First-principles data

According to PBEsol-1/2, RuSe2 (space group Pa-3, no. 205) (single point on the r2SCAN geometry) has a calculated minimum direct band gap of 1.68 eV.